Formula; Space group; Case; Method; Strain perpendicular to the (10-10) plane [%]
CuKRb2Cs2Sb2; R-3m; (10-10) biaxial strain, ε = -1%; HSE06 hybrid DFT; 0.747
ZrBaN2; R-3m; (10-10) biaxial strain, ε = +1.6%; r2SCAN meta-GGA; -0.832
Mg2Cd3Se3Te2; R3m; -3% biaxial strain in the (10-10) plane; r2SCAN meta-GGA; 3.175